atokite (Pd3Sn), neutral palladium vacancy defect (Vac_Pd), 32-atom host supercell; DFT-PBE; mean radial shift ⟨Δr⟩ of the defect's first neighbours (negative if inward): -0.035 Å; largest displacement of a host atom: 0.043 Å
layered hexagonal aluminum nitride(10-10), slab thickness = 14.3 Å; PBE+D3(BJ); electron affinity: 2.86 eV [lab value: AlN (P63mc): electron affinity = 1.9 eV]